First-principles data

| formula | symmetry | theory | volume [Å³/atom] |
|---|---|---|---|
| monoclinic Cu3AgZn2Si2Se8 | C2 | hybrid DFT (HSE06) | 22 |